Computed values

| formula | space group | theory | remark | highest phonon wavenumber at q = 0 (without LO–TO splitting) [cm⁻¹] |
|---|---|---|---|---|
| Ga7P6As | R3m, #160 | PET-MAD-S 1.6 (machine-learned potential) | without LO-TO splitting | 383 |